Calculated properties

- La5Cu4Zn (P4/mmm, tetragonal), (101) surface, 14.1 Å film: r2SCAN+rVV10 density of states within about 0.2 eV of the Fermi level 0.790 states/eV per atom
- YAu6Al (C2/m), (010) surface, 4.3 Å film: DFT-HSE06 (remark: doubtful) density of states within about 0.2 eV of the Fermi level 0.300 states/eV per atom